Calculated properties

trigonal Ba$_{2}$H$_{3}$Br (space group P$\bar{3}$m1, no. 164), using the Ba$_{2}$H$_{3}$I cell parameters | DFT-LDA | computed band gap 1.8 eV